DFT results

Formula; Symmetry; Functional; Result
Pt3Ag2; No. 164; r2SCAN meta-GGA; "Bader partial charge averaged over Pt sites -0.15 e; Bader partial charge averaged over Ag sites 0.23 e"
Rh2Au3Zn4; No. 164; r2SCAN meta-GGA; bulk modulus B 160 GPa
Rb2CuAuS2; No. 12; r2SCAN+rVV10; "elastic constant C44 7.8 GPa; elastic constant C55 7.6 GPa; elastic constant C66 3.3 GPa; elastic constant C15 2.0 GPa; elastic constant C25 0.0 GPa; elastic constant C35 -1.0 GPa"
KNaNdNbO5; No. 129; r2SCAN meta-GGA; "number of 2p electrons per oxygen atom in filled states 4.9; normalized first moment of the occupied O 2p projected density of states about the VBM -1.93 eV"